DFT results

r2SCAN on r2SCAN+rVV10 geometries run on gaseous nitric acid (HNO3), O atom (bonded to H and N), isolated molecule finished: O Bader charge (ground state) = -0.74 e, QTAIM charge of O in the presence of the core hole, including the hole's charge = -0.60 e